First-principles data

With DD-RSH-CAM, we obtain for C at the Ge position in hexagonal germanium dioxide (remark: this charge state isn't settled) a distance from the C atom to its nearest neighbour, O (charge +1) of 1.26 Å, a displacement of the C atom from the lattice site (charge +1) of 0.71 Å, a distance from the C atom to its nearest neighbour, O (charge 0) of 1.36 Å, a displacement of the C atom from the lattice site (charge 0) of 0.12 Å, a distance from the C atom to its nearest neighbour, O (charge -2) of 1.19 Å and a displacement of the C atom from the lattice site (charge -2) of 1.12 Å.